Calculated properties

SnCu₃ [P6₃/mmc], tantalum substituting for copper, site fraction 1/18 by WC -> DOS near EF (about ±0.4 eV) 0.339 states/eV per atom
Nb₄TaCN₄ [I4mm], neutral missing nitrogen atom (site 4 of 4), 50-atom simulation cell by HSE06 hybrid DFT (remark: doubtful: the average over energy may be far from the value at the Fermi level itself, and can even change the other way) -> DOS near EF (about ±0.4 eV) 0.291 states/eV per atom
Pd₆La₂B [P-3m1], neutral palladium-on-lanthanum antisite, 27-atom simulation cell by HSE06 hybrid DFT -> DOS near EF (about ±0.4 eV) 0.240 states/eV per atom
BaPb3 [R-3m] by r2SCAN+rVV10 -> DOS near EF (about ±0.4 eV) 0.483 states/eV per atom
Mg2Rh5CoB2 [P4/mbm], neutral Co vacancy, 40-atom cell by AM05 -> DOS near EF (about ±0.4 eV) 0.604 states/eV per atom, spin polarisation of the electronic states near the Fermi level -29.69 %, total spin magnetic moment of the cell 8.44 μ_B, highest spin magnetic moment among all atomic sites 2.024 μ_B
SnSi₄C₂Ge₃ [Cm], neutral carbon-on-silicon antisite (next to 1 C), 30-atom simulation cell by DFT-LDA -> DOS near EF (about ±0.4 eV) 0.155 states/eV per atom
Bi₄Pt₃La₃ [I-43d], hafnium substituting for lanthanum, with 8.33% hafnium by DFT (PBEsol) -> DOS near EF (about ±0.4 eV) 0.726 states/eV per atom
ZnFeY₂C [P4/mmm], neutral missing carbon atom, 30-atom simulation cell by DFT (PBEsol) (remark: doubtful) -> DOS near EF (about ±0.4 eV) 0.587 states/eV per atom, spin polarisation of the electronic states near the Fermi level -11.30 %, total spin magnetic moment of the cell 1.274 μ_B, highest spin magnetic moment among all atomic sites 1.154 μ_B
YMg₃Ca₂ [P4/mmm] by AM05 -> DOS near EF (about ±0.4 eV) 0.948 states/eV per atom
In₉Mg₂Sr [P4/mmm], neutral magnesium-on-indium antisite (site 4 of 4), 24-atom simulation cell by r2SCAN meta-GGA -> DOS near EF (about ±0.4 eV) 0.400 states/eV per atom
Nb₂TaSiC₄ [P3m1] by HSE06 hybrid DFT -> DOS near EF (about ±0.4 eV) 0.342 states/eV per atom
Co₁₂MoNb₂Ta [I4mm], neutral molybdenum-on-niobium antisite (site 1 of 2), 32-atom simulation cell by DFT (PBEsol) -> DOS near EF (about ±0.4 eV) 0.961 states/eV per atom
W₆NbTa [Cmmm] by r2SCAN meta-GGA -> DOS near EF (about ±0.4 eV) 0.395 states/eV per atom
coulsonite (V₂FeO₄), gold substituting for iron, site fraction 1/4 by r2SCAN meta-GGA -> DOS near EF (about ±0.4 eV) 0.473 states/eV per atom, spin polarisation of the electronic states near the Fermi level 99.99 %, total spin magnetic moment of the cell 3 μ_B, highest spin magnetic moment among all atomic sites 3.651 μ_B
Sr₈Sb₅Te [I-4], neutral missing antimony atom (site 2 of 2), 28-atom simulation cell by DFT (PBEsol) -> DOS near EF (about ±0.4 eV) 0.109 states/eV per atom
ZrHf₃Se₇Te [P3m1] by HSE06+D3(BJ) -> DOS near EF (about ±0.4 eV) 0.120 states/eV per atom
IrTa₈ [I4/mmm], neutral missing tantalum atom (14-fold site), 27-atom simulation cell by HSEsol -> DOS near EF (about ±0.4 eV) 0.794 states/eV per atom
Pd3In [Pm-3m] by SCAN -> DOS near EF (about ±0.4 eV) 0.721 states/eV per atom
Mg2CuGa8 [Cmmm], Al substituting for Ga (site 2 of 3), 1 in 24 by r2SCAN meta-GGA -> DOS near EF (about ±0.4 eV) 0.327 states/eV per atom
TiMoCo6 [Pmm2] by DFT (PBEsol) -> DOS near EF (about ±0.4 eV) 1.291 states/eV per atom, spin polarisation of the electronic states near the Fermi level -6.35 %, highest spin magnetic moment among all atomic sites 0.497 μ_B
GaIr₂YSi [P4/nmm], lutetium substituting for yttrium, site fraction 1/8 by DFT (PBEsol) -> DOS near EF (about ±0.4 eV) 0.459 states/eV per atom
TaC [P6₃/mmc], zirconium substituting for tantalum, site fraction 1/18 by r2SCAN meta-GGA -> DOS near EF (about ±0.4 eV) 0.339 states/eV per atom
AlAg₁₂Mg₃ [P4/mmm], neutral missing magnesium atom (site 2 of 2), 32-atom simulation cell by DFT (PBEsol) -> DOS near EF (about ±0.4 eV) 0.289 states/eV per atom
PdScSi [P31m], neutral missing palladium atom, 27-atom simulation cell by BEEF-vdW -> DOS near EF (about ±0.4 eV) 0.564 states/eV per atom